DFT results

Calculations on an O atom (bonded to 1 Ga and 2 Zn; 3.83 Å from the defect) at interstitial H (charge -1; as H on metal; nearest metals Ga at 1.6 Å, Ga at 3.3 Å, Zn at 3.5 Å, Zn at 3.5 Å and Ga at 3.6 Å) in low-density a-InGaZnO₄ (ρ = 4.75 g/cm³) with r2SCAN (remark: such values missed their lab check; a learned potential made the glass; usually not the lowest form at this charge; includes a lasting rearrangement of the glass) yield a ¹⁷O quadrupole coupling constant (C_Q) of 4.63 MHz and an electric field gradient asymmetry parameter of 0.52.